ωB97M-V//ωB97X-D3(BJ) predicts that the gas-phase dissociation MoO2Cl2(NMe3) → MoO2Cl(NMe3) + Cl (remark: not checked against measurements) has a bond cleavage energy at 0 K of 3.16 eV.
TASK gives an N vacancy near the interface of pseudomorphic Al0.25Ga0.75N on GaN(0001) (3.5 Å into the Al0.25Ga0.75N from interface 1, the Ga face, (0001), of GaN against Al0.25Ga0.75N, at a site bonded to 1 Al + 3 Ga) (remark: one site in one model; the same calculation in HSE06 missed its lab check) a thermodynamic charge transition level ε(+3/+1) referenced to the GaN valence band maximum of 0.15 eV, a thermodynamic charge transition level ε(+1/0) referenced to the GaN valence band maximum of 2.84 eV and a thermodynamic charge transition level ε(0/-1) referenced to the GaN valence band maximum of 3.01 eV.
rev-vdW-DF2 gives XeF2 adsorbed on bare Rh(111) (coverage 1.01 per nm², reacted: split into Xe (on Rh) and 2 × F (on Rh), 2 Xe-F bonds opened) a d_min(Xe_ads-Rh_surf) of 3.02 Å.
r2SCAN + dilute-defect thermodynamics gives Sc vacancy in ScAl [Pm-3m] (remark: this method missed its lab check on diffusion in compounds) an effective defect formation energy E_f,eff from the local Arrhenius slope of concentration at 300 °C, stoichiometric compound of 0.74 eV, an Arrhenius formation energy at 300 °C in Al-rich material (0.2 at.% excess Al) of 0.17 eV and an Arrhenius formation energy at 300 °C in Sc-rich material (0.2 at.% excess Sc) of 1.15 eV.
r2SCAN+rVV10//rev-vdW-DF2 predicts that CCHCHCHCHCC(a) → CCHCHCCHCC(a) + H(a) on the Mo(110) facet (remark: the same calculation in rev-vdW-DF2 missed its lab check) has a reaction barrier measured from the adsorbed reactant of 0.61 eV.
DD-RSH-CAM gives substitutional B on the Ga site in hexagonal GaN a nearest-neighbour B–N distance, charge state 0 of 1.66 Å and a B displacement from the ideal lattice site, charge state 0 of 0.01 Å.
PBEsol ΔSCF on r2SCAN+rVV10 geometries gives a surface Al atom (bonded to 3 O, and to Cl of the adsorbate; 0.5 Å above the adsorbate-free surface's top heavy atom) beside reacted Cl2 (split into Cl (on O) and Cl (on Al)) on bare α-Al2O3(0001) (coverage 0.73 per nm²) (remark: its lab check passed, but had no case like this; its calibration, in a metal, may not carry over; other products may be lower) an Al 2p3/2 binding energy (referenced to the vacuum level of the adsorbate-free surface, calibrated to one measured line) of 77.68 eV.
CCSD(T)//ωB97X-D3(BJ) gives the gas-phase reaction e + C2H5Cl → C2H5 + Cl⁺ + 2e (parent molecule: chloroethane) a thermodynamic threshold energy at 0 K of 16.45 eV.